Simulation summary

| formula | symmetry | case | functional | remark | ⁷Li principal hyperfine coupling constant of smallest magnitude [MHz] | A(⁷Li) principal value (middle in magnitude) [MHz] | largest-magnitude principal component of the ⁷Li HFC tensor [MHz] |
|---|---|---|---|---|---|---|---|
| MgO | Fm-3m | Li on Mg's site next to Sc on Mg's site, charge +1, spin 1/2, about Cs symmetry, nucleus: Li with 6 O at 1.95 to 2.32 Å, part of the defect, 2.32 Å from the atom with the most spin | HSE06 | HSE06, which gave the structure, may spread the hole too far | -1.99 | -7.37 | -7.39 |